DFT results

With r²SCAN, we obtain for tetragonal Ti$_{2}$Pt$_{2}$Cu$_{2}$ZnAl (space group No. 115) (remark: metallic, and in good metals electrons carry most of the heat) a bulk over shear modulus of 4.51, a longitudinal sound speed of 4.71 km/s, a transverse sound speed of 1.95 km/s, a mean sound speed of 2.20 km/s, a Debye temperature of 271 K and a minimum lattice thermal conductivity of 0.82 W/(m K).

Calculations on orthorhombic Fe$_{3}$NiP$_{2}$ (space group No. 26) with r²SCAN (remark: metallic, and in good metals electrons carry most of the heat) yield a bulk over shear modulus of 2.19, a longitudinal sound speed of 6.89 km/s, a transverse sound speed of 3.67 km/s, a mean sound speed of 4.10 km/s, a Debye temperature of 550 K and a minimum lattice thermal conductivity of 1.6 W/(m K).

Calculations on LaNi3Si2 (space group P63/mmc) with r²SCAN (remark: metallic, and in good metals electrons carry most of the heat) yield a bulk over shear modulus of 3.04, a longitudinal sound speed of 5.39 km/s, a transverse sound speed of 2.58 km/s, a mean sound speed of 2.90 km/s, a Debye temperature of 347 K and a minimum lattice thermal conductivity of 0.95 W/(m K).

With r²SCAN, we obtain for Ni9RuGa2 (space group P4/mmm) (remark: metallic, and in good metals electrons carry most of the heat) a bulk over shear modulus of 2.21, a longitudinal sound speed of 5.89 km/s, a transverse sound speed of 3.13 km/s, a mean sound speed of 3.49 km/s, a Debye temperature of 464 K and a minimum lattice thermal conductivity of 1.3 W/(m K).

Calculations on orthorhombic Fe$_{4}$Ni$_{3}$Si (space group No. 71) with r²SCAN (remark: metallic, and in good metals electrons carry most of the heat) yield a bulk over shear modulus of 2.67, a longitudinal sound speed of 5.99 km/s, a transverse sound speed of 2.99 km/s, a mean sound speed of 3.35 km/s, a Debye temperature of 444 K and a minimum lattice thermal conductivity of 1.3 W/(m K).

With r²SCAN, we obtain for tetragonal Pt$_{8}$Ge (space group No. 139) (remark: metallic, and in good metals electrons carry most of the heat) a bulk over shear modulus of 5.34, a longitudinal sound speed of 4.01 km/s, a transverse sound speed of 1.55 km/s, a mean sound speed of 1.76 km/s, a Debye temperature of 211 K and a minimum lattice thermal conductivity of 0.64 W/(m K).

Calculations on tetragonal Ag$_{2}$Au$_{9}$Sn (space group No. 123) with r²SCAN (remark: metallic, and in good metals electrons carry most of the heat) yield a bulk over shear modulus of 12.5, a longitudinal sound speed of 2.96 km/s, a transverse sound speed of 0.80 km/s, a mean sound speed of 0.91 km/s, a Debye temperature of 103 K and a minimum lattice thermal conductivity of 0.37 W/(m K).

With r²SCAN, we obtain for Sc5Ag4In (space group P4/mmm) (remark: metallic, and in good metals electrons carry most of the heat) a bulk over shear modulus of 2.42, a longitudinal sound speed of 4.60 km/s, a transverse sound speed of 2.37 km/s, a mean sound speed of 2.66 km/s, a Debye temperature of 289 K and a minimum lattice thermal conductivity of 0.70 W/(m K).

With r2SCAN+U, we obtain for monoclinic Ba$_{5}$V$_{5}$O$_{14}$ (space group No. 5) a bulk over shear modulus of 2.09, a longitudinal sound speed of 5.55 km/s, a transverse sound speed of 3.00 km/s, a mean sound speed of 3.34 km/s, a Debye temperature of 409 K and a minimum lattice thermal conductivity of 1.1 W/(m K).

With r²SCAN, we obtain for tetragonal MgHfPd$_{4}$Zn$_{2}$ (space group No. 123) (remark: metallic, and in good metals electrons carry most of the heat) a bulk over shear modulus of 5.22, a longitudinal sound speed of 4.21 km/s, a transverse sound speed of 1.65 km/s, a mean sound speed of 1.87 km/s, a Debye temperature of 223 K and a minimum lattice thermal conductivity of 0.68 W/(m K).

Calculations on HgCd4O5 (space group C2/m) with r²SCAN yield a bulk over shear modulus of 3.76, a longitudinal sound speed of 4.64 km/s, a transverse sound speed of 2.06 km/s, a mean sound speed of 2.32 km/s, a Debye temperature of 292 K and a minimum lattice thermal conductivity of 0.87 W/(m K).

With r²SCAN, we obtain for monoclinic La$_{2}$CrVS$_{6}$ (space group No. 14) a bulk over shear modulus of 2.24, a longitudinal sound speed of 5.48 km/s, a transverse sound speed of 2.90 km/s, a mean sound speed of 3.24 km/s, a Debye temperature of 351 K and a minimum lattice thermal conductivity of 0.83 W/(m K).

With r²SCAN, we obtain for rhombohedral Mg$_{4}$Au$_{3}$ (space group No. 166) (remark: metallic, and in good metals electrons carry most of the heat) a bulk over shear modulus of 2.04, a longitudinal sound speed of 3.79 km/s, a transverse sound speed of 2.07 km/s, a mean sound speed of 2.31 km/s, a Debye temperature of 257 K and a minimum lattice thermal conductivity of 0.62 W/(m K).

Calculations on Eu2O3 (space group C2/m) with r²SCAN yield a bulk over shear modulus of 2.28, a longitudinal sound speed of 4.92 km/s, a transverse sound speed of 2.59 km/s, a mean sound speed of 2.90 km/s, a Debye temperature of 352 K and a minimum lattice thermal conductivity of 0.94 W/(m K). In the lab, Eu2O3 (phase not stated) shows a longitudinal speed of sound of 5181 m/s (from Debye sound velocity with bulk modulus 147 GPa and density 7.42 g/cm3, nuclear resonant inelastic scattering) and a transverse speed of sound of 2296 m/s (from Debye sound velocity with bulk modulus 147 GPa and density 7.42 g/cm3, nuclear resonant inelastic scattering).

With r2SCAN+U, we obtain for monoclinic AlWO$_{4}$ (space group No. 14) a bulk over shear modulus of 1.87, a longitudinal sound speed of 7.45 km/s, a transverse sound speed of 4.16 km/s, a mean sound speed of 4.63 km/s, a Debye temperature of 637 K and a minimum lattice thermal conductivity of 1.9 W/(m K).

Calculations on Sc4Co2IrCu (space group R-3m) with r²SCAN (remark: metallic, and in good metals electrons carry most of the heat) yield a bulk over shear modulus of 1.84, a longitudinal sound speed of 5.18 km/s, a transverse sound speed of 2.91 km/s, a mean sound speed of 3.23 km/s, a Debye temperature of 379 K and a minimum lattice thermal conductivity of 0.95 W/(m K).

With r2SCAN+rVV10, we obtain for BiIn2GaS6 (space group P21/m) a bulk over shear modulus of 1.72, a longitudinal sound speed of 3.87 km/s, a transverse sound speed of 2.22 km/s, a mean sound speed of 2.46 km/s, a Debye temperature of 257 K and a minimum lattice thermal conductivity of 0.57 W/(m K).

Calculations on hexagonal Cr$_{4}$GaC$_{2}$As (space group No. 187) with r²SCAN (remark: metallic, and in good metals electrons carry most of the heat) yield a bulk over shear modulus of 1.65, a longitudinal sound speed of 6.39 km/s, a transverse sound speed of 3.70 km/s, a mean sound speed of 4.11 km/s, a Debye temperature of 535 K and a minimum lattice thermal conductivity of 1.5 W/(m K).

With r2SCAN+rVV10, we obtain for hexagonal Ba$_{3}$Ca$_{2}$Bi$_{3}$ (space group No. 193) (remark: metallic, and in good metals electrons carry most of the heat) a bulk over shear modulus of 1.62, a longitudinal sound speed of 3.00 km/s, a transverse sound speed of 1.75 km/s, a mean sound speed of 1.94 km/s, a Debye temperature of 170 K and a minimum lattice thermal conductivity of 0.31 W/(m K).

Calculations on orthorhombic Sc$_{9}$Te$_{2}$ (space group No. 36) with r²SCAN (remark: metallic, and in good metals electrons carry most of the heat) yield a bulk over shear modulus of 1.70, a longitudinal sound speed of 5.27 km/s, a transverse sound speed of 3.02 km/s, a mean sound speed of 3.36 km/s, a Debye temperature of 347 K and a minimum lattice thermal conductivity of 0.76 W/(m K).

With r²SCAN, we obtain for Sr6Fe(CN2)2N3 (space group P21212) a bulk over shear modulus of 2.11, a longitudinal sound speed of 4.91 km/s, a transverse sound speed of 2.64 km/s, a mean sound speed of 2.95 km/s, a Debye temperature of 338 K and a minimum lattice thermal conductivity of 0.84 W/(m K).

With r²SCAN, we obtain for lukkulaisvaaraite (Ag$_{2}$Pd$_{14}$Te$_{9}$) (remark: metallic, and in good metals electrons carry most of the heat) a bulk over shear modulus of 2.98, a longitudinal sound speed of 3.93 km/s, a transverse sound speed of 1.89 km/s, a mean sound speed of 2.13 km/s, a Debye temperature of 235 K and a minimum lattice thermal conductivity of 0.59 W/(m K).

With r²SCAN, we obtain for monoclinic Ba$_{5}$Ca (space group No. 12) (remark: metallic, and in good metals electrons carry most of the heat) a bulk over shear modulus of 1.72, a longitudinal sound speed of 2.27 km/s, a transverse sound speed of 1.30 km/s, a mean sound speed of 1.45 km/s, a Debye temperature of 108 K and a minimum lattice thermal conductivity of 0.17 W/(m K).

With r²SCAN, we obtain for orthorhombic Cs$_{2}$LiPO$_{4}$ (space group No. 36) a bulk over shear modulus of 2.17, a longitudinal sound speed of 3.50 km/s, a transverse sound speed of 1.87 km/s, a mean sound speed of 2.09 km/s, a Debye temperature of 239 K and a minimum lattice thermal conductivity of 0.59 W/(m K).